Task: estimate the r2SCAN+rVV10//rev-vdW-DF2 result for the reaction Si2H6* + Cl* → SiH3SiH2* + HCl* on Si-terminated MnP-type RhSi(011) (axes b < a < c) precovered with 8.8 Cl per nm² (slab cell with a surface area of 1.58 nm²) (remark: the same calculation in rev-vdW-DF2 missed its lab check on clean surfaces' barriers; an adsorbed state may be short-lived; DFT didn't follow the whole path).
Answer: reverse activation energy relative to the separately adsorbed products 1.14 eV

Task: estimate the optB88-vdW//rev-vdW-DF2 result for WO2Cl(a) → WO2(a) + Cl(a) on Si-terminated t-WSi2(112) predosed to a coverage of 12.9 O atoms/nm² (slab cell with a surface area of 1.24 nm²) (remark: the same calculation in rev-vdW-DF2 missed its lab check on clean surfaces' barriers; the saddle has no imaginary mode on a rigid slab; the surface itself rearranges; the layer rearranges into a higher form than its reference, and a lower one may exist; may include a further rebuilding of the surface).
Answer: transition-state energy relative to that on the clean surface, both referenced to the gas phase 1.55 eV

Task: estimate the HSE06 hybrid DFT result for interstitial tantalum in Bi3SbTe6 [R-3m, #166] (ordered alloy) (remark: a lower state may be missing; spin-orbit coupling matters here, and is left out; less sure for a partly filled d or f shell; a charge may not be stable; an unsure finite-size correction; this method missed its lab check).
Answer: transition level ε(5+/3+) measured from the VBM 0.21 eV and transition level ε(5+/3+) measured down from the CBM 0.51 eV

Task: estimate the r2SCAN meta-GGA result for an O atom (bonded to 1 In, 1 Ga and 1 Zn; 2.54 Å from the defect) at an O vacancy (charge +2; the missing O was bonded to 2 In and 1 Zn; nearest metals In at 1.7 Å, In at 2.4 Å, Zn at 2.8 Å, Ga at 3.1 Å and Zn at 3.5 Å) in non-crystalline In–Ga–Zn oxide with [In]:[Ga]:[Zn] = 2:1:2 (remark: not checked against measurements; a learned potential made the glass; without the cell's charged background, about 0.2 eV higher per unit of positive charge; with the core hole its sign may differ).
Answer: initial-state oxygen 1s core-electron binding energy minus its mean value in the film without defects -0.08 eV and initial-state O 1s core-level binding energy shift relative to the same atom in the defect-free structure 0.25 eV

Task: estimate the r2SCAN meta-GGA result for substitutional K on the Ta site in amorphous Ta50Si20N30 (mean of the per-site values) (remark: not checked against measurements; a learned potential made the glass).
Answer: substitutional energy with respect to bulk potassium and bulk tantalum 3.78 eV

Q: What does transition-state theory on RPBE//r2SCAN+rVV10 give for the reaction H2S(g) → SH* + H* (dissociative adsorption; SH goes to the Ga atom and H to the As atom) at two bonded surface atoms (bare Ga and bare As) on clean (110) surface of GaAs (in-plane supercell area 1.35 nm²) (remark: r2SCAN+rVV10 missed its lab check on barriers)?
A: The log₁₀ of the rate of crossing the barrier from the gas, per free site, in s⁻¹, at p = 1 Torr and T = 400 °C is -3.1, the log₁₀ of the rate of crossing the barrier from the gas, per free site, in s⁻¹, at p = 1 Torr and T = 550 °C is -2.1, the log₁₀ of the rate of crossing the barrier from the gas, per free site, in s⁻¹, at p = 1 Torr and T = 700 °C is -1.3 and the log10 k_ads→TS (k in s⁻¹) at 400 °C is 6.3.

Q: What does GGA-PBEsol give for the band of the antisymmetric deformation of CH3 bonded to Si (6 modes per cell) at the reacting site before the step O-SiMe3* + BCl3 → O-BCl2* + SiMe3Cl (earlier: SiMe3(NMe2) binds at O-H and loses NMe2 as HNMe2) on Q³ α-cristobalite SiO2(101) surface (4.9 SiOH nm⁻²) (1.6 nm² per periodic cell) (remark: not checked against measurements; rough, from few k-points)?
A: The per-cell infrared absorption intensity summed over x and y in the surface plane is 6.3 km/mol.

Task: estimate the r2SCAN meta-GGA result for an O atom (bonded to 4 In; 3.25 Å from the defect) at interstitial H (charge -1; as a hydroxyl; nearest metals In at 2.7 Å, In at 2.8 Å, In at 2.8 Å, In at 3.0 Å and In at 3.0 Å) in non-crystalline In–Ga–Zn oxide with [In]:[Ga]:[Zn] = 10:1:1 (remark: such values missed their lab check; a learned potential made the glass; metals trap two of the electrons, and in HSE06 such forms are almost never as stable as charge +1; includes a lasting rearrangement of the glass).
Answer: nuclear quadrupole coupling constant C_Q of ¹⁷O 3.76 MHz and EFG asymmetry parameter η 0.76

Q: What does r2SCAN+rVV10 give for the reaction N-H* + SiHMe3 → N-SiMe3* + H2 (first ligand exchange) on β-Si3N4(0001) with 6.0 NH2 and 6.0 NH per nm² (1.50 nm² cell)?
A: The highest occupied orbital energy E_HOMO of the unreacted slab (vacuum level at zero) is -4.24 eV, the lowest unoccupied energy level of the starting slab with respect to vacuum is -0.54 eV and the Δμ⊥ per cell (TS minus unreacted surface, positive toward vacuum) is -0.51 e Å.

Q: What does r2SCAN ΔSCF give for a defect pair of interstitial hydrogen and a fluorine-for-oxygen substitution in zircon-type ZrSiO4 (charge 0, atom: F with 1 Si at 2.12 Å, 2 Zr at 2.19 to 2.25 Å and 7 O at 2.37 to 2.74 Å, part of the defect) (remark: such values missed their lab check, which had only other elements)?
A: The F 1s BE shift referenced to the fluorine-on-oxygen defect with charge +1 is -3.14 eV, the F 1s BE shift due to initial-state effects, relative to the F-on-O defect at q = +1 is -2.56 eV and the final-state contribution to the F 1s core-level shift relative to F on the O site in charge state +1 is -0.58 eV.

Q: What does r2SCAN+rVV10 give for the band of the O-H stretch of OH bonded to Mo (one mode per cell) at the reacting site after the step O-MoCl4* + H2O → O-MoCl3(OH)* + HCl (earlier: MoCl5 binds at O-H and loses Cl as HCl) on α-Al2O3(0001) (hydroxylated, bridging OH: 15.3 nm⁻²) (1.4 nm² per periodic cell) (remark: the product may have lower forms)?
A: The average interatomic distance in the bonds that stretch is 0.968 Å and the bond-projected interatomic force constant in Cartesian coordinates is 46.6 eV/Å².

Task: estimate the r2SCAN on HSE06 geometries result for a defect pair of a boron-for-silicon substitution and a boron-for-silicon substitution in sinoite (Si2N2O) (charge -1, spin 1/2, about C1 symmetry, nucleus: B with 1 O at 1.47 Å and 3 N at 1.55 to 1.69 Å, part of the defect, 1.69 Å from the atom with the most spin) (remark: in a test radical the isotropic part was over 25% off the all-electron value).
Answer: isotropic hyperfine parameter a for ¹¹B -18.5 MHz and A_dip(¹¹B) (A∥ = A_iso + 2A_dip) 1.77 MHz